First-principles data

intermetallic Pt7Au in No. 225; r2SCAN; D(E) averaged from about 0.4 eV below to about 0.4 eV above EF 1.193 states/eV per atom
iron chromium sulfide (FeCr2S4) in No. 227, neutral Fe antisite on the Cr site, 28-atom cell; PBEsol; D(E) averaged from about 0.4 eV below to about 0.4 eV above EF 0.625 states/eV per atom; spin polarization P close to the Fermi level 44.95 %; net spin magnetization integrated over the cell 8.257 μB; maximum atom-resolved spin moment 2.622 μB
GeC2Si5 in No. 38; optB86b-vdW; D(E) averaged from about 0.4 eV below to about 0.4 eV above EF 0.162 states/eV per atom
rock-salt ScP in Fm-3m, neutral O interstitial, 32-atom cell; PBEsol; D(E) averaged from about 0.4 eV below to about 0.4 eV above EF 0.150 states/eV per atom
ReW3S6Se2 in No. 8; GFN1-xTB (tight binding) (remark: doubtful: it relaxed to a cell whose proportions differ from the given one's by over 8%); D(E) averaged from about 0.4 eV below to about 0.4 eV above EF 0.266 states/eV per atom
MgZrInC (magnesium zirconium indium carbide) in No. 187; r2SCAN; D(E) averaged from about 0.4 eV below to about 0.4 eV above EF 0.257 states/eV per atom
intermetallic Na2AuSn in No. 216; r2SCAN; D(E) averaged from about 0.4 eV below to about 0.4 eV above EF 0.332 states/eV per atom
intermetallic YNb6Sn6 in No. 191, Al incorporated on the Sn sublattice (site 2 of 3), 16.7% Al; LDA; D(E) averaged from about 0.4 eV below to about 0.4 eV above EF 0.506 states/eV per atom
ZrW3GeSi4 in No. 8; PBEsol; D(E) averaged from about 0.4 eV below to about 0.4 eV above EF 0.235 states/eV per atom; mixing energy relative to W3Ge2Si4 and W3Zr2Si4 in the C2/m structure 14.44 meV per atom
Hf3TiN4 in Pm-3m, neutral Ti vacancy, 32-atom cell; PBEsol; D(E) averaged from about 0.4 eV below to about 0.4 eV above EF 0.352 states/eV per atom
In2PSb in No. 160; PBE; D(E) averaged from about 0.4 eV below to about 0.4 eV above EF 0.080 states/eV per atom; GH 22.51 GPa; aggregate Young's modulus Y (VRH) 57.84 GPa; elastic constant C11 77.37 GPa; elastic constant C12 29.94 GPa; elastic constant C13 25.07 GPa
Ta3B2 (tantalum boride) in No. 127; LDA; D(E) averaged from about 0.4 eV below to about 0.4 eV above EF 0.289 states/eV per atom